We ran r2SCAN on a defect pair of a N vacancy and Zr on the Al site in wurtzite aluminum nitride [P6_3mc, No. 186] (charge state -2) (remark: such values missed their lab check, which had only other elements) and found that its ΔE_B(Al 2p) w.r.t. perfect bulk (initial-state approx., 1 atom, 2.1 Å from defect center) is -1.41 eV, its average change in aluminum 2p binding energy from its perfect-crystal value for 2 atoms 2.2 Å from the defect center (initial-state approximation) is -1.46 eV, its ΔE_B(Al 2p) w.r.t. perfect bulk (initial-state approx., 1 atom, 2.8 Å from defect center) is -1.09 eV, its Al 2p binding energy shift from the defect-free crystal in the initial-state approximation, for one atom 3.3 Å from the defect centre (lower value of 2 site types at this distance) is -0.97 eV and its mean Al 2p BE shift vs. defect-free bulk in the initial-state approximation (2 atoms 3.3 Å from the defect centre, higher-valued of 2 groups at this distance) is -0.86 eV.
When Ca on the La site in rhombohedral lanthanum aluminate (charge state -1) is calculated with r2SCAN (remark: such values missed their lab check, which had only other elements), the average change in aluminum 2p binding energy from its perfect-crystal value for 4 atoms 3.3 Å from the defect center (initial-state approximation) is -0.13 eV.